{"formula": "LiLu(NO3)4", "sg": "P1", "xc": "HSE", "calculated smallest valence-to-conduction band separation at the same k-point [eV]": 5.34, "density [g/cm3]": 2.41, "energy relative to competing phases [meV per atom]": -2}
{"formula": "V2RuAg", "sg": "P4/mmm", "xc": "r²SCAN", "density [g/cm3]": 9.00, "energy relative to competing phases [meV per atom]": 127, "cohesive energy of the solid [eV/atom]": 4.78, "D(EF) [per eV per atom]": 0.59}
{"formula": "Ag4CoS3", "sg": "Cc", "xc": "r2SCAN+rVV10", "magnetic moment per atom [μ_B/atom]": 0.00}
{"formula": "NiTi2Ge2", "sg": "P-4m2", "xc": "r²SCAN", "density [g/cm3]": 6.42, "energy relative to competing phases [meV per atom]": 77, "cohesive energy of the solid [eV/atom]": 4.99, "D(EF) [per eV per atom]": 0.30}
{"formula": "ZnSiP2 (zinc silicon diphosphide)", "sg": "P-4m2", "xc": "r²SCAN", "remark": "the crystal is unstable", "energy change ΔE_rxn on separating out solid Zn [eV per Zn atom]": 0.95}
{"formula": "AlCo4MoTi2", "sg": "P4/mmm", "case": "j: 0.0, double counting: fixed, bands: pbesol, kelvin: 600", "xc": "PBEsol+DMFT at 600 K with J = 0 eV and a fixed double counting", "magnetic-ion character at the poorer band edge in DMFT, set to 0 if gapless or if a wide band determines the gap [%]": 0.00}
{"formula": "FeHSe2", "sg": "Pca21", "xc": "r²SCAN", "remark": "the magnetic order is undecided", "magnetic moment per atom [μ_B/atom]": 0.00}
{"formula": "HgSiSF6", "sg": "P-1", "xc": "HSE", "calculated smallest valence-to-conduction band separation at the same k-point [eV]": 1.92, "calculated SOC-corrected band gap [eV]": 1.91}
{"formula": "PtSr", "sg": "Cmcm", "xc": "r²SCAN", "density [g/cm3]": 8.88, "cohesive energy of the solid [eV/atom]": 4.61, "D(EF) [per eV per atom]": 0.143}
{"formula": "Li2(OH)Cl (lithium hydroxychloride)", "sg": "Pnma", "case": "(210)-oriented surface", "xc": "r²SCAN", "surface energy γ [J/m²]": 0.30}
{"formula": "AlBa2AtO6", "sg": "Fm-3m", "xc": "r²SCAN", "density [g/cm3]": 7.27}
{"formula": "IrMnLa2N4", "sg": "I41/a", "xc": "r²SCAN", "formation energy [eV/atom]": -0.98}
{"formula": "Ru7CoSc4Sb4", "sg": "P-43m", "xc": "r²SCAN", "mean atomic volume [Å³/atom]": 15.9}
{"formula": "WTa3(001)", "sg": "Immm", "xc": "r²SCAN", "surface energy γ [J/m²]": 2.89}
{"formula": "VCu3O3", "sg": "P21", "xc": "r2SCAN+U", "mean atomic volume [Å³/atom]": 12.5}
{"formula": "GeS3", "sg": "P1", "lab value": "GeS3 (amorphous): density 2.5 g/cm³", "xc": "r2SCAN+rVV10", "density [g/cm3]": 2.72, "energy relative to competing phases [meV per atom]": 29, "cohesive energy of the solid [eV/atom]": 3.59}
{"formula": "AlBPN", "sg": "R3m", "xc": "r²SCAN", "density [g/cm3]": 2.99, "energy relative to competing phases [meV per atom]": 189, "cohesive energy of the solid [eV/atom]": 5.36}
{"formula": "AlIn2FeO6", "sg": "Ibca", "xc": "r2SCAN+U", "formation energy [eV/atom]": -2.16}
{"formula": "PdTcHf2", "sg": "Fm-3m", "xc": "r²SCAN", "calculated E_gap [eV]": 0.00}
{"formula": "Sb3S4", "sg": "Pnma", "xc": "r2SCAN+rVV10", "mean atomic volume [Å³/atom]": 25.7}
{"formula": "Al2ZnSi2", "sg": "P-3m1", "xc": "r²SCAN", "mean atomic volume [Å³/atom]": 17.9}
{"formula": "CuCo", "sg": "P-6m2", "xc": "r²SCAN", "magnetic moment per atom [μ_B/atom]": 0.89}
{"formula": "Ru3U2CoMg3SbO20", "sg": "Cmm2", "xc": "r²SCAN", "remark": "the magnetic order is undecided", "magnetic moment per atom [μ_B/atom]": 0.07}
{"formula": "Mg8GeSi3O16", "sg": "Cm", "xc": "r²SCAN", "mean atomic volume [Å³/atom]": 9.8}